Simulation summary

Calculations on interstitial N in diamond cubic Si in Fd-3m (charge 0, spin 1/2, about Cs symmetry, nucleus: Si with 1 N at 1.73 Å and 3 Si at 2.29 to 2.65 Å, with the most spin) with r²SCAN on HSE06 geometries yield a net spin within the atom's Voronoi cell of 0.409 electrons.
Calculations on N on C's site next to interstitial O in 4H-SiC in P63mc (4H polytype, charge 0, spin 1/2, on the quasi-cubic site of C, about Cs symmetry, nucleus: Si with 1 O at 1.62 Å, 2 C at 1.85 Å and 1 N at 1.95 Å, with the most spin) with PBEsol on HSE06 geometries (remark: this charge is never the stable one) yield a net spin within the atom's Voronoi cell of 0.235 electrons.
Calculations on interstitial Fe in beta-Si3N4 in P6_3/m (charge -2, spin 1, about Cs symmetry, nucleus: Si with 4 N at 1.79 to 1.89 Å and 1 Fe at 2.29 Å, 2.29 Å from the atom with the most spin, mean of 2 alike) with PBEsol on HSE06 geometries yield a net spin within the atom's Voronoi cell of -0.061 electrons.
Calculations on the H-N pair (H_{i}–N_{i}) in monoclinic HfO2 in P2_1/c (charge +1, spin 1/2, about C1 symmetry, nucleus: Hf with 7 O at 2.03 to 2.30 Å and 1 N at 2.86 Å, 2.86 Å from the atom with the most spin) with DD-PBE0 on HSE06 geometries (remark: this charge is never the stable one) yield a net spin within the atom's Voronoi cell of 0.004 electrons.
Calculations on Ir replacing Si in alpha-quartz SiO2 (charge 0, spin 3/2, about C1 symmetry, nucleus: Si with 4 O at 1.61 to 1.62 Å, 3.19 Å from the atom with the most spin) with HSE06 yield a net spin within the atom's Voronoi cell of 0.008 electrons, a l = 0 projected spin population in the atom's PAW sphere of 0.001 electrons, an atomic p spin population ρp (PAW sphere) of 0.002 electrons and a d-orbital spin population in the atom's PAW sphere of 0.004 electrons.
Calculations on a Ge interstitial in zinc-blende Si0.5Ge0.5 (an ordered alloy, charge +1, spin 1/2, about Cs symmetry, nucleus: Ge with 4 Si at 2.40 to 2.43 Å, 3.18 Å from the atom with the most spin, mean of 2 alike) with PBEsol on HSE06 geometries (remark: this charge is never the stable one) yield a net spin within the atom's Voronoi cell of 0.018 electrons.